{"formula": "B on Si's site with added H near the interface of nitrided SiO2 on the polar faces of 4H-SiC", "case": "3.7 Å into 4H-SiC from interface 1, Si face (0001) of 4H-SiC against nitrided SiO₂", "xc": "r²SCAN", "remark": "one site in one model; not checked against measurements", "passivation reaction energy referenced to H₂ molecules, with the Fermi level at midgap of 4H-SiC (negative = exothermic) [eV]": -0.86}
{"formula": "an O vacancy with added 2 H near the interface of HfO2 on Si(001)", "case": "1.1 Å into the amorphous HfO2 from interface 1, the upper (001) face of Si against HfO2", "xc": "HSE", "remark": "one site in one model; not checked against measurements", "reaction energy ΔE for passivation with a reservoir of H₂ molecules (Fermi level in the middle of the silicon band gap, negative when exothermic) [eV]": -0.90}
{"formula": "V_O–H complex near the a-SiO₂/a-InGaZnO₄ interface, model 2", "case": "d_int = 6.6 Å (in a-InGaZnO₄, from interface #1)", "xc": "r²SCAN", "remark": "one site in one model; the defect moves or rebonds away from this site; a lower structure may be missing; the passivant doesn't stay bonded at the defect; an unsure charge correction; its depth differs with its charge; not checked against measurements", "ΔE of the passivation reaction with H₂ molecules as reference, E_F = midgap of a-InGaZnO₄ (ΔE < 0 exothermic) [eV]": -1.24}
{"formula": "N dangling bond (backed by two Si) with added H near the interface of Si₃N₄ on the polar faces of Al₀.₂₅Ga₀.₇₅N", "case": "2.8 Å on the a-Si₃N₄ side of interface 1, Al₀.₂₅Ga₀.₇₅N(0001) metal face", "xc": "HSE", "remark": "one site in one model; a lower structure may be missing; not checked against measurements", "passivation reaction energy relative to H₂ molecules, with the Fermi level at Al₀.₂₅Ga₀.₇₅N midgap (negative if exothermic) [eV]": -2.18}